Compound  Symmetry  Method  Result
rhombohedral Ca1 In2 Sb2  R-3m  r2SCAN+rVV10  compression modulus 44 GPa
rhombohedral In2 Ni1 Te4  R-3m  r2SCAN+rVV10  maximum magnetic moment on an individual atom 1.17 μB; saturation magnetisation μ_0M_s 0.00 T; energy by which FM order is favored over the best competing order -99 meV per magnetic atom